First-principles data

compound & symmetry & system & method & remark & result \\
\hline
GaAl$_7$N$_8$ & Cm, #8 & point defect Li$_{Al}$, ordered alloy, Wyckoff position 2a, coordinated by 4 N at an average distance of 1.90 Å, chemical potentials referenced to the elemental phases & rev-vdW-DF2 with HSE06 band edges & a lower state may be missing; not checked against measurements & midgap formation energy 3.86 eV; ground-state defect charge for E$_F$ − E$_V$ = E$_g$/2 -2 e \\
reaction Ir(cod)(Cp)* → Ir(cyclo[CCHCHCHCH])(cod)* + H* on Ir(211) precovered with 7.7 O per nm² & - & 1.82 nm² cell, cod: 1,5-cyclooctadiene & rev-vdW-DF2 & the barrier may be too low, as DFT didn't follow the whole path & TS C···H distance (bond cleavage) 1.44 Å; abs(ν$_{imag}$) at the TS, rigid slab 655 cm⁻¹; net Bader charge on the adsorbate in the activated complex 0.59 e; ZPE difference between transition state and initial state -0.11 eV \\
HfZrO4 & Pc & Ga on Hf's site next to a vacancy of O, on the O site with 2 Hf + 1 Zr neighbours at a mean 2.11 Å, net spin 0 μB at charge -1 and 1 μB at charge -2 & HSE06 & such values missed their lab check & lattice relaxation energy in charge state -1, starting from the relaxed structure of charge state -2 0.90 eV; S$_{HR}$ in charge state -1, from the geometry of charge state -2 32; effective phonon energy ħΩ in charge state -1, along the -1/-2 configuration coordinate 21 meV; effective phonon energy ħΩ in charge state -2, along the -1/-2 configuration coordinate 18 meV \\
the gas-phase insertion SiH(CH3)3 + SiF2 → CH3SiH(CH3)SiF2CH3 & - & - & CCSD(T)//ωB97X-D3(BJ) & the same calculation in ωB97M-V missed its lab check on activation energies & activation enthalpy at 298 K relative to the separated reactants on the singlet surface 132.9 kJ/mol \\
wurtzite GaN & P63mc & Pd on Ga's site, charge -1, spin 1, about Cs symmetry, nucleus: Ga with 4 N at 1.91 to 1.97 Å, 3.2 Å from the atom with the most spin, mean of 2 alike & DD-PBE0 on HSE06 geometries & - & nuclear quadrupole coupling constant (NQCC) of gallium-69 -12.1 MHz; Voronoi spin population of the atom 0.002 electrons \\
(101) surface of α-cristobalite SiO$_2$ with 4.9 Q³ silanols per nm² & - & reaction OH* + tBuOH → OtBu* + H2O (surface group's replacement), lateral cell size 1.63 nm² & r2SCAN+rVV10 & - & final length of the Si-O bond formed in the reaction 1.61 Å \\
clean TiN(100) after substituting O for N at 5.6 nm⁻² & - & recoil ejection of Ti from the surface, outward normal kick of 7.839 eV, Ti site with 3 Ti-N and 2 Ti-O bonds to the surface, 0.27 Å down from the uppermost atom, 0.71 nm² surface cell at 0 K, one trajectory & r2SCAN molecular dynamics & - & perpendicular kinetic energy E$_⊥$ of Ti at 9.51 fs 6.91 eV; perpendicular kinetic energy E$_⊥$ of Ti at 20.18 fs 5.51 eV; perpendicular kinetic energy E$_⊥$ of Ti at 32.49 fs 3.83 eV; perpendicular kinetic energy E$_⊥$ of Ti at 44.83 fs 2.58 eV; perpendicular kinetic energy E$_⊥$ of Ti at 61.64 fs 1.63 eV; perpendicular kinetic energy E$_⊥$ of Ti at 84.1 fs 1.14 eV \\
Si(110), with one H on each top Si atom & - & etch step (*Si)(*SiH)2Si• + CH3F(g) → (*Si)(*SiH)2SiF + CH3(g) (the dangling bond taking F from CH3F), 1.25 nm² cell & HSE06-D3(BJ)//r2SCAN+rVV10 with a ωB97M-V cluster correction & r2SCAN+rVV10 missed its lab check on barriers; semilocal DFT tends to lower or remove radicals' barriers & reaction barrier measured from the adsorbed initial state 1.01 eV; relative TS energy (separated reactants = 0) 0.87 eV; reverse barrier height measured from the adsorbed product state 1.93 eV; ΔE$_{overall}$ (maximum of later-state minus earlier-state energy, incl. desorption) 1.01 eV \\
Mg on the Sc sublattice at the Σ5 (310)[001] symmetric tilt GB of Cu3Au-type Al$_3$Sc & - & solute concentration at the boundary of 1 atom/1.06 nm² & r²SCAN & not checked against measurements & free-surface minus interface segregation energy per solute atom (Rice-Wang, negative = embrittling), with the most stable site on either fracture surface -0.44 eV; work of separation with solute minus that without, per area (solute at the most stable site of either fracture surface) -0.07 J/m²; E$_{seg}$^FS (substitutional in bulk Al$_3$Sc → lowest-energy site on either fracture surface, negative = bound) -1.43 eV \\
bulk solid phase of MgO & Fm-3m & etch reaction MgO(s) + 2 HCl(g) + THF(g) → MgCl2(THF)(g) + H2O(g) & RPBE//r2SCAN+rVV10 & only r2SCAN+rVV10 has a lab check's verdict & overall reaction energy per atom removed -0.37 eV \\
Si2CN4 & Aea2 & interstitial B & r2SCAN with HSE06 band edges & a lower state may be missing; a charge may not be stable & no-phonon line energy for hole trapping by the defect in charge state 0 3.25 eV; Franck–Condon relaxation energy on hole trapping by the 0 charge state 2.11 eV; luminescence band width at 300 K for capture of a hole by the defect with charge 0 1.02 eV \\
grain-boundary diffusion of Cl in the Σ9 (221)[1$\bar{1}$0] symmetric tilt boundary of bcc Mo & - & - & PBEsol & the same calculation in r2SCAN missed its lab check & Arrhenius activation energy for diffusion along [1$\bar{1}$0], including any point-defect formation term 1.86 eV; Arrhenius activation energy for diffusion along [11$\bar{4}$], including any point-defect formation term 2.06 eV; change in diffusion activation energy from bulk to boundary (direction of lowest activation energy) -1.30 eV; difference between grain-boundary and bulk activation energies plus segregation energy (lowest-barrier direction) -3.37 eV \\